Calculated properties

Compound & Space group & Theory & Formation energy [eV/atom] \\
\hline
Sn2Pb2Se2STe & Cm & HSE & -0.44 \\